Simulation summary

According to LC-ωPBE-D3(BJ)/SMD//B3LYP-D4, H2PO4⁻-mediated hydrolysis of the Si–O linkage in the SiO2 model compound Si(OH)F2-OSiH3 under aqueous conditions (plus 3 explicit H2O, etchant conc. 1 M, proceeding associatively) (remark: this method missed its lab check; in ωB97M-V/SMD it lies below a neighboring minimum, so is no barrier from that side) has a Gibbs energy of the third transition state relative to the separated reactants (H transfer, 25 °C) of 26.9 kJ/mol.
At the r2SCAN with a full core hole level, an O atom (neighbours Ga at 1.85 Å (which has 4 O), Ga at 1.85 Å (4 O), Ga at 1.93 Å (5 O)) in non-crystalline Ga2O3 (melt-quench model no. 3, without defects, 1 eV smearing, energy calibration from the experimental ZnO peak position) (remark: not checked against measurements; a learned potential made the glass) shows a peak cross-section of the O K-edge absorption (1st of 4 peaks) of 1.31 Mb, a peak cross-section of the O K-edge absorption (2nd of 4 peaks) of 0.97 Mb, a peak cross-section of the O K-edge absorption (3rd of 4 peaks) of 1.01 Mb and a peak cross-section of the O K-edge absorption (4th of 4 peaks) of 0.48 Mb.
At the hybrid DFT (HSE06) level, C on O's site next to Si on Hf's site in monoclinic HfO2 (P21/c) (charge +3, spin 1/2, on the O site with 3 Hf at a mean 2.08 Å, about C1 symmetry, nucleus: O with 1 C at 1.33 Å and 2 Hf at 2.11 to 2.32 Å, 1.33 Å from the atom with the most spin) shows an isotropic ¹⁷O hyperfine coupling a of -17.5 MHz, an axial ¹⁷O hyperfine coupling b (A∥ = a + 2b) of -21.9 MHz, a quadrupole coupling eQVzz/h of ¹⁷O of -7.43 MHz, a field-gradient asymmetry η of 0.43, a net spin on the atom (in its Voronoi cell) of 0.127 electrons and a net s spin on the atom (in its PAW sphere) of 0.003 electrons.
According to ωB97M-V//PBE0-D3(BJ), the gas-phase reaction HfCl3(OSiH3) → HfCl2(OSiH3) + Cl (remark: not checked against measurements) has a bond dissociation enthalpy at 298 K of 510.4 kJ/mol, a Gibbs energy of reaction at 298 K and 1 bar of 464 kJ/mol, a Gibbs energy of reaction at 500 K and 1 bar of 431 kJ/mol and a Gibbs energy of reaction at 700 K and 1 bar of 399 kJ/mol.
According to transition-state theory on optB88-vdW//r2SCAN+rVV10, the reaction O-H* + MoO2Cl2 → O-MoO2Cl* + HCl at a full inhibitor layer of trimethoxy(propyl)silane (bound by Si(nPr)(OMe)3 + H* → SiC5H13O2* + CH4O; 2.8 per nm²) on amorphous SiO2 surface bearing 4.1 OH groups per nm² (1.45 nm² periodic slab, gas held at 10 Pa) (remark: not checked against measurements; one patch of a glass that a learned potential made; the slab has a lower form; with estimated vibrations) has a log10 of the net rate per site in s⁻¹, ignoring competing reactions (250 °C) of -10.2, a log10 of the net rate per site in s⁻¹, ignoring competing reactions (400 °C) of -8.2 and a log10 of the net rate per site in s⁻¹, ignoring competing reactions (550 °C) of -6.9.
At the DFT (r2SCAN) level, an O atom (bonded to 1 In and 2 Zn at 1.93 to 2.12 Å) in non-crystalline InGaZnO4 (defect-free, melt-quenched sample 3) (remark: such values missed their lab check; a learned potential made the glass) shows a quadrupole coupling C_Q of ¹⁷O of 4.27 MHz and a field-gradient asymmetry η of 0.56.
According to G0W0 from r2SCAN + r2SCAN relaxation energies, Cu on Zr's site in ZrO2 (Pca21) (remark: less sure for a partly filled d or f shell; the carriers may be the host's own; a charge may not be stable; the host's gap may be too narrow; not converged with the cell's size; not checked against measurements) has a transition level above valence band (+4/+3) of 0.25 eV.
At the ωB97M-V/SMD//B3LYP-D4 with no outer waters level, aqueous [WOF4(OH)]⁻ (octahedral, singlet) shows a lowest Wiberg bond order from W to F of 0.45, a highest Wiberg bond order from W to F of 0.64, a Wiberg bond order from W to oxo of 1.78 and a Wiberg bond order from W to hydroxide of 0.93.
At the transition-state theory on r2SCAN+rVV10 (no better than guessing on published processes) level, the initial uptake of HfCl4 with no inhibitor on bare Cu(111) versus AlN(0001), with NH2 on three in four of the top Al atoms and NH3 on the rest (p_precursor = 10 Pa) (remark: this method missed its lab check on sticking probabilities; first steps on ideal surfaces, not a film's selectivity; the limits are for a further step that takes 1 s or no time; this approach missed its lab check on selectivity) shows a lower limit of log10 of the uptake rate on Cu(111) over that on AlN (150 °C) of -3.0, a lower limit of log10 of the uptake rate on Cu(111) over that on AlN (250 °C) of -5.5, a lower limit of log10 of the uptake rate on Cu(111) over that on AlN (350 °C) of -7.0, a upper limit of log10 of the uptake rate on Cu(111) over that on AlN (150 °C) of 0.0, a upper limit of log10 of the uptake rate on Cu(111) over that on AlN (250 °C) of 0.0 and a upper limit of log10 of the uptake rate on Cu(111) over that on AlN (350 °C) of 0.2.
At the rev-vdW-DF2//r2SCAN+rVV10 level, the reaction [C2H3O2]* + HfCl4 → Cl* + [C2H3O2]HfCl3* at a full inhibitor layer of acetic acid (bound by AcOH → C2H3O2* + ½ H2; 7.6 per nm²), less one molecule per cell, on Ru(0001) (clean surface) (1.57 nm² supercell) (remark: not checked against measurements) shows a reaction energy (from the separated reactants to the adsorbed products) of -1.45 eV.
According to PBEsol on HSE06 geometries, interstitial O in wurtzite AlN (P63mc) (charge -1, spin 1/2, about Cs symmetry, nucleus: N with 4 Al at 1.84 to 1.96 Å, 2.41 Å from the atom with the most spin) (remark: this charge is never the stable one) has an isotropic ¹⁴N hyperfine coupling a of 21.8 MHz, an axial ¹⁴N hyperfine coupling b (A∥ = a + 2b) of 6.15 MHz, a quadrupole coupling eQVzz/h of ¹⁴N of 0.38 MHz and a net spin on the atom (in its Voronoi cell) of 0.122 electrons.
According to B2GP-PLYP-D3(BJ)//ωB97X-D3(BJ), the gas-phase ion-pair formation e⁻ + TiCp2Cl → TiCp2⁺ + Cl⁻ + e⁻ (remark: not checked against measurements) has a thermochemical threshold energy at 0 K of 6.58 eV.
At the r2SCAN+rVV10 level, the band of the Hf-Cl stretch of Cl bonded to Hf (the lower in wavenumber of 2 such; 2 modes per cell) at the reacting site after the step HfCl4 → HfCl3* + Cl* on bare GaAs(110) (cell area 1.4 nm²) (remark: the product may have lower forms) shows a harmonic wavenumber (intensity-weighted mean) of 365 cm-1.
At the HSE06-D3(BJ)//r2SCAN+rVV10 level, the reaction SiH3CH3(g) → SiH2CH3* + H* (dissociative adsorption) at the two atoms of one dimer (bare Si and bare Si) on clean Si(001)-2×1 with a single Sn atom immediately beneath the site (2.36 nm² surface cell) (remark: r2SCAN+rVV10 missed its lab check on barriers) shows an activation barrier (from the adsorbed state) of 0.36 eV, a transition-state energy (relative to the separated reactants) of -0.38 eV, a reverse barrier of 2.02 eV and an overall barrier (largest rise from any state to a later one) of 0.36 eV.
According to optB88-vdW//rev-vdW-DF2, N adlayer on the Al-terminated Al3Ti(110) surface (surface cell area 1.4 nm²) (remark: not checked against measurements; the surface itself rearranges; lies above a mixture of thinner and denser layers in rev-vdW-DF2) has a mean formation energy per adsorbate (6.4 per nm², against N2(g)) of -1.54 eV and a mean formation energy per adsorbate (8.6 per nm², against N2(g)) of -1.65 eV.
At the DFT (r2SCAN) level, the Σ13(431)[-111] STGB in bcc Mo (remark: not checked against measurements) shows a work of separation of 4.53 J/m².